DFT results

1. BN in Fmm2: HSE03 calculated band gap 4.42 eV; vs observed: BN (hexagonal, P63/mmc): band gap 6.4 eV (approximate)
2. SnGeSi6O16 in Fmmm: HSE06@PBE calculated band gap 5.30 eV
3. W2V, thin (001)-oriented layer, about 13 Å thick ({110} on the underlying cubic axes): DFT (PBEsol) calculated band gap 0.00 eV
4. ordered KCl0.5Br0.5(11-20) surface in R-3m, 8.8 Å film: DFT (PBE) calculated band gap 3.96 eV